When scheelite-type CaMoO4 (I41/a) is calculated with a search for surface states (r2SCAN), the calculated band gap narrowing due to unoccupied surface states is 0.11 eV, the calculated band gap narrowing due to occupied surface states is 0.06 eV and the calculated portion of the bandgap spanned by surface states is 0.17 eV.

When Ag2CdSnSe2S2 (C2) is calculated with a search for surface states (r2SCAN+rVV10), the calculated band gap narrowing due to unoccupied surface states is 0.00 eV, the calculated band gap narrowing due to occupied surface states is 0.00 eV and the calculated portion of the bandgap spanned by surface states is 0.00 eV.

We ran a search for surface states (r2SCAN+rVV10) on HoAgTe₂ (P4̄2₁m, no. 113) (remark: 4f levels left out) and found that its calculated band gap narrowing due to unoccupied surface states is 0.00 eV, its calculated band gap narrowing due to occupied surface states is 0.00 eV and its calculated portion of the bandgap spanned by surface states is 0.00 eV.

When Ag₂BeSnS₄ (I4̄2m, no. 121) is calculated with a search for surface states (r2SCAN) (remark: may differ on a face or cut of like energy), the calculated band gap narrowing due to unoccupied surface states is 0.00 eV, the calculated band gap narrowing due to occupied surface states is 0.00 eV and the calculated portion of the bandgap spanned by surface states is 0.00 eV.